At the r2SCAN+rVV10 level, Cs2AgLuCl6 (space group Fm-3m) shows a net spin moment of 0.00 μ_B/atom.
At the HSE06 hybrid DFT level, Mg1 Ni2 O3 (space group Fm-3m) shows a formation energy from the elements of -1.93 eV per atom.
According to r2SCAN meta-GGA, a dilute Cu solute in B2 C2 Th1 (space group P4/mbm) has a solution energy of Cu of 2.19 eV, an E_sol(Cu) at the solubility limit of 2.19 eV, a change in crystal volume on incorporating a single copper impurity of 9.5 Å^3 and a heat of solution at saturation minus that from the element of 0.00 eV.
At the HSE06 hybrid DFT level, Rb2LuHfO3N (space group Pnma) shows a calculated minimum vertical gap between the valence and conduction bands of 3.91 eV.
According to the study of adsorption in HSE06 (starting from r2SCAN's structures), the (010) Ni1 O4 W1 surface (space group P2/c) (slab: large) has a HSE06 adsorption energy of CO of -0.40 eV.
At the r2SCAN+rVV10 level, Se1 Zr2 (space group Pnnm) shows a formation energy from the elements of -1.09 eV per atom.
According to r2SCAN meta-GGA, SrPdC4 (space group P6/mmm) has a volume per atom of 15.4 Å3/atom.
At the r2SCAN meta-GGA level, the (210) full-Heusler Co2MnSn surface shows a specific surface energy of 1.87 J m-2.
According to r2SCAN meta-GGA, Hf6 Ni1 Pd1 (space group Pm-3) has a net spin moment of 0.00 μ_B/atom.
According to r2SCAN meta-GGA, Ce1 Si2 (space group I41/amd) (treated as non-magnetic) has a formation energy from the elements of -0.66 eV per atom. Experiment gives Ce1 Si2 (I41/amd) a formation enthalpy of -50 kcal/mol, or -0.723 eV/atom (298 K).
According to r2SCAN meta-GGA, a dilute La solute in Ag35 La1 (space group P4/mmm) has a dissolution energy of the dopant of 0.12 eV, a dopant solution energy at the solubility limit of 1.30 eV and an impurity relaxation volume Ω_rel of 19.5 Å^3.
According to r2SCAN meta-GGA, LaSc18Hf5N24 (space group I4/mmm) has a shear elastic modulus of 168 GPa and a modulus of elasticity of 404 GPa.